r²SCAN predicts that Ag2SmGe2 in No. 139 has an electric field gradient (EFG) V_zz at silver nuclei of -3.26 ×10²¹ V/m², an Ag-site field-gradient asymmetry parameter of 0.00, an electric field gradient (EFG) V_zz at germanium nuclei of 5.01 ×10²¹ V/m², a Ge-site field-gradient asymmetry parameter of 0.00, a magnitude of the Ge quadrupole coupling constant of 23.7 MHz and a highest Ge NQR frequency of 3.95 MHz.
r²SCAN gives ScYO3 in No. 148 an electric field gradient (EFG) V_zz at oxygen nuclei of -0.91 ×10²¹ V/m², an O-site field-gradient asymmetry parameter of 0.69, a magnitude of the O quadrupole coupling constant of 0.560 MHz and a highest O NQR frequency of 0.156 MHz.